First-principles data

At the r2SCAN+rVV10 level, a shorted capacitor of polar (Pca21) Hf0.5Zr0.5O2 (001) between W(110) electrodes (8 cation planes thick, ordered alloy, bcc W strained to fit the film, abrupt single-domain model, polarization counted from cubic fluorite, with 1/2 O added for each outermost cation at its top interface, polarized toward the top interface, at the interface that the polarization points toward) (remark: not checked against measurements) shows an areal density of contacts between hafnium in the film and tungsten in the electrode of 13.9 per nm², a min. contact length (film Hf to electrode W) of 2.91 Å and an average contact length d_avg from hafnium in the film to tungsten in the electrode of 3.38 Å.